{"compound": "the second transition state in the aqueous cleavage of the Si-O bond of Si(OH)2F-OSi(OH)3 (a cluster model of SiO2) by acid hydrolysis with H3O⁺", "system": "1 further explicit water, etchant at 1 mol/L, associative path; at this point: H transfer", "method": "ωB97M-V/SMD//B3LYP-D4", "Wiberg index of the scissile Si–O bond to the leaving group": 0.49, "q_IAO(central Si) [e]": 1.95, "IAO charge on the leaving O [e]": -0.92}
{"compound": "HfO2 on GaN(0001)", "system": "N atom (bonded to 4 Ga at 1.91 to 2.00 Å; 2.0 Å from the defect's centre; 1.5 Å into the GaN from the interface at the Ga face (0001) of GaN) at a Ga dangling bond (backed by three N) (charge 0; spin moment 1 μB; 0.7 Å into the GaN from the interface at the Ga face (0001) of GaN) in a stack", "method": "PBEsol ΔSCF on HSE06 geometries", "remark": "atoms' shifts narrowly missed their lab check; one small model of the interface; the mean of any spin-split line", "N 1s XPS peak shift towards higher binding energy from the mean peak position inside defect-free GaN [eV]": -0.03}
{"compound": "gaseous IrS3", "system": "name: iridium trisulfide", "method": "binary-encounter-Bethe (BEB) theory on G0W0 levels//ωB97X-D3(BJ)", "remark": "not checked against measurements; spin-contaminated", "peak total electron-impact ionisation cross-section [Å²]": 17.4, "electron energy at the peak of the ionisation cross section [eV]": 64}
{"compound": "β-Si3N4(0001) with 6.0 OH and 6.0 NH per nm², after replacing 0.7 OH per nm² by Br", "system": "1.50 nm² cell", "method": "HSE06//r²SCAN+rVV10", "remark": "the starting surface has a lower form", "vacuum-level shift ΔE_vac from the unmodified surface, with the slab-interior potential as reference [eV]": -0.05}
{"compound": "Ge(100)-(2×1), with one SH and one H on each dimer, and every SH on the same side of the row", "system": "etch step (*Ge)2(*GeH)Ge(SH) + HF(g) + H2O(g) → (*Ge)2(*GeH)GeF + H2O(g) + H2S(g) (HF replacing SH, with H2O as the proton's relay), at a site where one Ge atom starts bonded to S at 2.26, Ge at 2.45, Ge at 2.46, Ge at 2.50 Å, 1.28 nm² cell", "method": "RPBE//r²SCAN+rVV10", "remark": "not checked against measurements", "E_coads of both molecules before reaction (negative if bound) [eV]": -0.39, "reaction energy at infinite separation of both reactants and products [eV]": 0.03, "reaction energy ΔE = E(separated products) − E(separated reactants), best site found [eV]": -0.04, "reaction energy to the adsorbed products, referenced to the separated reactants, excluding desorption [eV]": 0.67, "combined desorption energy of the two gas-phase products [eV]": -0.64}
{"compound": "aqueous conversion of [Co(C6H8N3O2)(H2O)3]⁺ (octahedral, quartet, ligand bound by 1 amine N, 1 carboxyl O and 1 ring N, protonated at ring N) to [Co(C6H8N3O2)(H2O)2]⁺ (square pyramidal, quartet, ligand bound by 1 amine N, 1 carboxyl O and 1 ring N, protonated at ring N)", "system": "balanced by liquid water; ligand, in any protonation state: L-histidinate", "method": "r²SCAN-D4/SMD//B3LYP-D4 with no outer waters", "remark": "not checked against measurements", "change in standard Gibbs free energy at 25 °C [kJ/mol]": 14.3}
{"compound": "amorphous In-Ga oxide (In:Ga = 1:1)", "system": "O atom (bonded to 3 In and 1 Ga; to 2 In and 1 Ga without the defect; 2.74 Å from the defect) at interstitial H (charge -1; as H on metal; nearest metals Ga at 1.5 Å, Ga at 1.7 Å, Ga at 2.9 Å, In at 3.0 Å and In at 3.3 Å)", "method": "r²SCAN", "remark": "not checked against measurements; a learned potential made the glass; usually not the lowest form at this charge; without the cell's charged background, about 0.2 eV higher per unit of positive charge; with the core hole its sign may differ", "initial-state O 1s binding energy relative to the average for oxygen in the defect-free film [eV]": 0.01, "initial-state contribution to the O 1s binding energy shift, referenced to the same atom with no defect present [eV]": 0.04}
{"compound": "HfZrO4", "space_group": "Pc", "system": "Mg on Hf's site next to Y on Hf's site, polar orthorhombic phase, Hf and Zr in alternate (001) planes, charge 0, spin 1/2, about C1 symmetry, nucleus: O with 2 Hf at 2.09 to 2.13 Å, 1 O at 2.17 Å and 1 Zr at 2.21 Å, 2.17 Å from the atom with the most spin", "method": "DD-PBE0 on HSE06 geometries", "remark": "a lower, rearranged state exists", "¹⁷O A_iso [MHz]": -56.7, "electron–nuclear dipolar coupling constant T for ¹⁷O (A∥ = A_iso + 2T) [MHz]": -59.4, "CQ(¹⁷O) [MHz]": -5.10, "Voronoi spin population of the atom [electrons]": 0.362}
{"compound": "non-crystalline Ga-Zn oxide of metal composition Ga:Zn = 2:1", "system": "Ga atom (bonded to 4 O; to 5 O without the defect; 2.43 Å from the defect) at an O vacancy (charge +2; the missing O was bonded to 2 Ga and 2 Zn; nearest metals Ga at 2.1 Å, Zn at 2.2 Å, Ga at 2.4 Å, Ga at 3.5 Å and Zn at 3.5 Å)", "method": "r²SCAN", "remark": "not checked against measurements; a learned potential made the glass; includes a lasting rearrangement of the glass; without the cell's charged background, about 0.2 eV higher per unit of positive charge; with the core hole its sign may differ", "initial-state Ga 1s binding energy relative to the average for gallium in the defect-free film [eV]": 0.22, "initial-state contribution to the Ga 1s binding energy shift, referenced to the same atom with no defect present [eV]": 0.01}
{"compound": "aqueous oxidation of the Si-H bond of SiH2(SiH3)-H (a cluster model of silicon) by H2O2 with HF", "system": "3 further explicit waters, etchant at 1 mol/L, its parts already together, multistep oxidation", "method": "ωB97M-V/C-PCM//B3LYP-D4", "remark": "this method missed its lab check", "activation free energy at 25 °C (largest rise from the reactants or any earlier minimum) [kJ/mol]": 154.0, "log10(k_Eyring/s⁻¹) per bond at 25 °C with 1 mol/L pre-associated etchant": -14.2}
{"compound": "non-crystalline In-Zn oxide of metal composition In:Zn = 1:2", "system": "Zn atom (bonded to 4 O; 3.92 Å from the defect) at interstitial H (charge +1; as a hydroxyl; nearest metals In at 2.5 Å, In at 2.5 Å, In at 2.6 Å, In at 2.7 Å and In at 3.5 Å)", "method": "r²SCAN", "remark": "not checked against measurements; a learned potential made the glass; includes a lasting rearrangement of the glass; without the cell's charged background, about 0.2 eV higher per unit of positive charge; with the core hole its sign may differ", "initial-state Zn 1s binding energy relative to the average for zinc in the defect-free film [eV]": -0.04, "initial-state contribution to the Zn 1s binding energy shift, referenced to the same atom with no defect present [eV]": 0.10}
{"compound": "sphalerite zinc selenide", "system": "V_{Se}, charge +2, atom: Se with 4 Zn at 2.37 to 2.49 Å, 4.0 Å from the defect", "method": "HSE06 ΔSCF on r²SCAN geometries", "remark": "such values missed their lab check, which had only other elements", "Se 3d core-level shift relative to the perfect crystal [eV]": 0.78}